1. α-quartz SiO2 (P3221), Cr on Si's site, charge -2, spin 2, about C2 symmetry, nucleus: O with 1 Si at 1.56 Å and 1 Cr at 1.98 Å, 1.98 Å from the atom with the most spin, mean of 2 alike: DD-PBE0 on HSE06 geometries isotropic hyperfine interaction with the oxygen-17 nucleus 1.96 MHz, ¹⁷O anisotropic hfi parameter (A∥ − a)/2 0.79 MHz, ¹⁷O C_Q -3.10 MHz, integrated spin magnetization in the atom's Voronoi volume 0.060 electrons